Calculated properties

We ran DFT-r2SCAN on MgSbSe2I (#12) and found that its average high-frequency dielectric constant is 7.747 and its directionally averaged long-wavelength refractive index is 2.783.